{"formula": "rhombohedral In₄AgPd₂Rh", "sg": "R3̄m", "xc": "r²SCAN", "elastic constant (C11) [GPa]": 172, "elastic constant (C12) [GPa]": 104, "elastic constant (C13) [GPa]": 88.4, "elastic constant (C33) [GPa]": 199, "elastic constant (C44) [GPa]": 18.7, "elastic constant (C14) [GPa]": -13.7}